Sb2OS2 (P4/nmm), (001) face
functional: r2SCAN+D4
surface formation energy: 0.22 J/m²

CaIrSn (Pnma)
functional: r2SCAN
modulus of rigidity: 32 GPa
Young's modulus: 87 GPa

monoclinic ZrO2 (P21/c), (111) surface
functional: r2SCAN
surface formation energy: 1.35 J/m²
experimental value: ZrO2 (monoclinic, P21/c): mean surface energy = 1.9 J/m² (surface enthalpy, derived from calorimetric data)

HfTa2C2 (Immm)
functional: PBEsol
magnetic moment per atom: 0.00 Bohr magnetons per atom

SrCu2GeSe4 (Ama2)
functional: HSEsol
computed direct gap Eg^dir: 1.92 eV
computed band-gap energy (incl. SOC): 1.80 eV
calculated density: 5.40 g/cm³
energy relative to the most stable decomposition products: -13 meV atom⁻¹
experimental value: density = 5.279 g/cm³ (orthorhombic, single crystal, from X-ray cell)

keatite (SiO2) (P43212)
functional: G₀W₀@r2SCAN
computed Eg (G0W0): 9.54 eV
experimental value: SiO2 (phase not stated): band gap = 9.0 eV (300 K)

BaPtAs (P213)
functional: r2SCAN
ΔHf: -1.16 eV/atom

Mg3TeSe2 (Cc), Sc-on-Mg substitution
functional: the study of a defect in HSE06 (with r2SCAN+rVV10's lattice and size correction)
donor ionisation energy EC − ED calculated with HSE06: 0.64 eV
HSE06 ionization energy of the deepest defect level, measured from the nearer band edge: 0.64 eV